Calculated properties

(11$\bar{2}$0) Co$_2$Cu$_3$Al$_2$ surface (R3m), film thickness 5.2 Å | r2SCAN meta-GGA | density of states within about 0.2 eV of the Fermi level 0.531 states/eV per atom | largest spin moment on one atom 2.091 μB
Zr4C3P (R-3m), (11-20) surface, 8.4 Å film | vdW-DF-cx | density of states within about 0.2 eV of the Fermi level 0.307 states/eV per atom
(010) Ti$_3$C$_2$O surface (C2/m), film thickness 9.1 Å | r²SCAN+D3(BJ)-ATM | density of states within about 0.2 eV of the Fermi level 0.458 states/eV per atom
(10$\bar{1}$0) Ti$_3$Ni$_3$Ge$_2$Si surface (P$\bar{6}$2m), film thickness 16.0 Å | DFT-LDA | density of states within about 0.2 eV of the Fermi level 0.838 states/eV per atom